First-principles data

Compound; System; Method; Remark; Reduction of the lattice thermal conductivity at 300 K [%]; Added thermal resistivity at 300 K [m K/kW]
c-AsB; W at an interstitial site (W_i), with 1 × 10²⁰ cm⁻³ of charge-neutral defects; PBEsol (partly with r2SCAN force constants) + T-matrix and Boltzmann transport; "the same calculation in r2SCAN missed its lab check; from a small supercell, whose images affect the defect strongly; the force constants are rough"; 94; 13